α-cristobalite SiO2(101) surface with 4.9 single silanol groups per nm², band of the bend of OH bonded to Si (mixed with the motion of the slab's own bonds; the lower in wavenumber of 2 such; one mode per cell) at the reacting site after the step O-H* + SiH2I2 → O-SiH2I* + HI, 1.6 nm² cell by PBEsol (remark: not checked against measurements; the product may have lower forms; less sure, as it couples to atoms that were held; rough, from few k-points) -> infrared intensity (per cell, summed over both in-plane directions) 230 km/mol
β-Si3N4(0001) with surface densities of 6.0 nm⁻² for NH2 and 6.0 nm⁻² for NH, band of the scissor of NH2 bonded to Hf and Si (one mode per cell) at the reacting site after the step N-H* + Hf(NMe2)4 → N-Hf(NMe2)3* + HNMe2, 1.5 nm² cell by PBEsol (remark: not checked against measurements; the product may have lower forms; rough, from few k-points) -> infrared intensity (per cell, summed over both in-plane directions) 40 km/mol
clean Si(111)-2×2 with adatoms, band of the umbrella of CH3 bonded to Si (one mode per cell) at the reacting site after the step SiH3CH3(g) → SiH2CH3* + H* (at an adatom and the nearest rest atom (bare Si and bare Si)), 1.5 nm² cell by PBEsol (remark: not checked against measurements; the product may have lower forms; rough, from few k-points) -> infrared intensity (per cell, summed over both in-plane directions) 0.4 km/mol
hydroxylated monoclinic HfO2(-111), with 2.3 terminal OH and 2.3 bridging OH per nm², band of the bend of OH bonded to two Hf (the lower in wavenumber of 2 such; one mode per cell) at the reacting site after the step OH* + aniline → NHPh* + H2O, 1.3 nm² cell by r2SCAN+rVV10 (remark: not checked against measurements; the product may have lower forms) -> infrared intensity (per cell, field normal to the surface) 11 km/mol
AlN(0001) with a full mixed monolayer on the first-layer Al atoms (75% NH2, 25% NH3), band of the rock of NH2 bonded to Al (mixed with the wag of NH2 bonded to Al; rock of NH3 bonded to Al; the highest in wavenumber of 3 such; 5 modes per cell), 1.0 nm² cell by PBEsol (remark: not checked against measurements; the slab has an unscreened polarization field; rough, from few k-points) -> infrared intensity (per cell, summed over both in-plane directions) 520 km/mol
H/Ge(100)-(2×1) at 1 ML coverage (one H on each dimerized Ge), band of the symmetric N-C stretch of CH3 bonded to N (mixed with the rock of CH3 bonded to N; one mode per cell) at the reacting site after the step Ge-H* + SiMe3(NMe2) → Ge-NMe2* + SiHMe3, 1.3 nm² cell by r2SCAN+rVV10 (remark: not checked against measurements; this method's intensities are noisy on Si and Ge, and weak ones by twofold or more; the product may have lower forms) -> infrared intensity (per cell, field normal to the surface) 18 km/mol